DFT results

Compound, Theory, Energy relative to the P1 structure [meV/atom]
rutile-type SiO₂, WC, -106.8